Simulation summary

Co2NbSn (Fm-3m), elements: metals; r²SCAN; lowest formation energy of an A_B + B_A antisite defect pair 0.79 eV